Computed values

Compound  Space group  Functional  Refractive index at long wavelengths  Electronic permittivity  Refractive index at 589 nm  Birefringence at long wavelengths  Birefringence at 589 nm  Abbe number  experimental value
Sc(NO3)3·5H2O  P-1  r2SCAN+rVV10 shifted to the HSE06 gap  1.59  2.51  1.60  0.170  0.179  44  -
BaO2  P21/c  r2SCAN shifted to the HSE06 gap  1.81  3.27  1.84  0.121  0.127  38  BaO2 (I4/mmm): refractive index = 1.85 (at 589 nm, greatest principal value)